Calculated properties

CuTa$_{3}$ (Pm$\bar{3}$n, No. 223) / EAM (force field) / wavenumber of the lowest-lying optical phonon at the Brillouin zone centre (negative if imaginary): 45.70 cm^-1
magnesium hexafluorostannate (R$\bar{3}$, No. 148) / DFT-HSE06 / computed direct gap E$_{g}$,dir: 7.775 eV
Rh$_{2}$LiGe (Fm$\bar{3}$m, No. 225), keeping the LiCu$_{2}$Ge lattice / PBEsol+DMFT / largest long-lived d-shell local moment in the paramagnetic state: 0.026 μB / maximum instantaneous local moment of a d shell: 1.139 μB / m*/m$_{band}$: 1.105
Mg4SnC2Sb (P-6m2) / HSE12s / computed band gap: 0.00 eV
RbLiPdF6 (P312) / DFT-PBEsol / wavenumber of the lowest-lying optical phonon at the Brillouin zone centre (negative if imaginary): 62.40 cm^-1 / mean electronic dielectric constant ε$_{∞}$: 2.311 / long-wavelength index of refraction (isotropic average): 1.520 / birefringence Δn (n$_{e}$ − n$_{o}$): -0.058
CuAgCdGeTe4 (I-4) / DFT-HSE06 / E$_{form}$: -0.29 eV/atom
rhombohedral LiIBr2 (R-3m, no. 166) / DFT-PBEsol / E$_{form}$: -0.96 eV/atom
Ba3MgO4 (Pm-3m) / DFT-PBEsol / directionally averaged hole effective mass (harmonic mean): 0.807 m_0 / polycrystalline shear modulus in the Voigt-Reuss-Hill approximation: 42.35 GPa / VRH-averaged elastic modulus E: 108.8 GPa / highest zone-center phonon frequency of the computed cell: 290.6 cm^-1 / Poisson's ratio from the Hill-averaged bulk and shear moduli: 0.284 / longitudinal sound speed in the polycrystalline material: 5.034 km s⁻¹
RbKLi2Se2 (P4mm), +1.5% biaxial strain in the (110) plane / DFT (LDA) / computed direct gap E$_{g}$,dir: 2.420 eV
K2NiF4-type Ca2SiO4 (I4/mmm), +2% biaxial strain in the (100) plane / SOGGA / energy difference ΔE with respect to the unstrained lattice: 7.937 meV per atom / mean in-plane normal stress in the tension-positive convention: 6.176 GPa
BiIn$_{4}$ (P$\bar{3}$m1, No. 164), +1.6% [1$\bar{1}$00] uniaxial strain / MACE-MPA-0 (machine-learned potential) / wavenumber of the lowest-lying optical phonon at the Brillouin zone centre (negative if imaginary): 10.13 cm^-1
nickel digermanide (Pnnm, No. 58) / DFT-PBEsol / B$_{0}$: 124 GPa